When AgIrVO6 in P-31c, #163 is calculated with r2SCAN, the Ag-site Vzz is 2.31 ×10²¹ V/m², the ηQ(Ag) is 0.50, the V-site Vzz is 2.32 ×10²¹ V/m², the ηQ(V) is 0.38, the magnitude of e²qQ/h at the V site is 2.92 MHz and the highest V NQR frequency is 0.615 MHz.
When Rb3La2DySe6 in C2/m, #12 is calculated with r2SCAN+rVV10, the energy separation ΔE to the next valence band is 0.00 eV.
We ran r2SCAN on Ba4LaSn3O12 in Im-3m, #229 and found that its density of states at the Fermi energy is 0.46 per eV per atom.
When lead iodide hydroxide in Pnma, #62 is calculated with r2SCAN, the magnitude of e²qQ/h at the I site is 124 MHz and the highest I NQR frequency is 37.2 MHz.
When NaHg2O2I in P6222, #180 is calculated with r2SCAN, the electron effective mass mn* (density of states) is 0.49 mₑ, the effective density of states at the conduction band edge at 300 K is 8.5e+18 per cm³, the energy difference between the first and second conduction bands is 0.65 eV, the effective mass (holes) is 1.3 mₑ, the m*_DOS,h is 6.0 mₑ and the effective density of states in the valence band at 300 K is 3.7e+20 per cm³.
When V2AlB6 in P6/mmm is calculated with r2SCAN, the bulk modulus is 237 GPa.
When LaSb3Te6 in P21/m, #11 is calculated with r2SCAN+rVV10, the ⟨V_Bader⟩(La) is 23.2 Å³, the ⟨V_Bader⟩(Sb) is 26.6 Å³ and the ⟨V_Bader⟩(Te) is 40.1 Å³.
We ran r2SCAN on K2Pd3Ag in R-3m, #166 and found that its magnitude of e²qQ/h at the Pd site is 113 MHz, its highest Pd NQR frequency is 31.2 MHz, its Ag-site Vzz is -14.1 ×10²¹ V/m² and its ηQ(Ag) is 0.00.
When Mo2CoB2 in P4/mbm is calculated with r2SCAN, the ⟨V_Bader⟩(Mo) is 12.2 Å³, the ⟨V_Bader⟩(Co) is 10.4 Å³ and the ⟨V_Bader⟩(B) is 8.3 Å³.
We ran r2SCAN on NbRhPt3 in Cmcm, #63 and found that its interband contribution to ε2 at 3 eV is 27 and its interband contribution to ε2 at 5 eV is 8.2.
When ZnAl2VO6 in C2/c, #15 is calculated with r2SCAN+U, the hole effective mass along the c axis is 2.1 mₑ, the mh* (∥ b) is 27 mₑ and the effective mass of holes normal to the (100) plane is 38 mₑ.
We ran r2SCAN on Rb2Co2PdS4 in C2/m, #12 and found that its average partial charge on rubidium by Bader partitioning is 0.82 e, its average partial charge on cobalt by Bader partitioning is 0.61 e, its average partial charge on palladium by Bader partitioning is 0.20 e and its average partial charge on sulfur by Bader partitioning is -0.77 e.
When V5MoSb2 in P-4m2, #115 is calculated with r2SCAN, the V 3d PDOS at EF (states/eV/V atom) is 0.66, the Mo 4d PDOS at EF (states/eV/Mo atom) is 0.34, the Sb 5s PDOS at EF (states/eV/Sb atom) is 0.005 and the Sb 5p PDOS at EF (states/eV/Sb atom) is 0.038.
When CrRh2O6 in P-31m, #162 is calculated with r2SCAN, the Cr 3d PDOS per atom integrated over occupied states is 4.0, the barycentre of the filled part of the Cr 3d band referenced to the Fermi energy is -3.25 eV, the Rh 4d PDOS per atom integrated over occupied states is 7.0, the barycentre of the filled part of the Rh 4d band referenced to the Fermi energy is -3.74 eV, the O 2p PDOS per atom integrated over occupied states is 4.8 and the barycentre of the filled part of the O 2p band referenced to the Fermi energy is -4.45 eV.
We ran r2SCAN+rVV10 on LiH2SI in Pmma, #51 and found that its in-plane me* is 0.95 mₑ, its electron effective mass mn* (density of states) is 0.65 mₑ, its effective density of states at the conduction band edge at 300 K is 1.3e+19 per cm³, its energy difference between the first and second conduction bands is 0.16 eV, its effective mass (holes) is 1.4 mₑ and its in-plane mh* is 1.1 mₑ.
We ran r2SCAN on MgAu2Al in Fm-3m, #225 and found that its volume per atom is 16.7 A^3/atom.